First-principles data

formula; symmetry; theory; magnetic moment [μB/atom]
hexagonal CaZrSe2; P6_3/mmc, No. 194; HSE06; 0.00